According to r2SCAN+rVV10 with HSE06 band edges, MoSi2N4 on MoSTe (remark: this method failed a lab check: barrier for holes) has a valence band offset ΔE_v (positive if lower in the top layer) of 1.288 eV.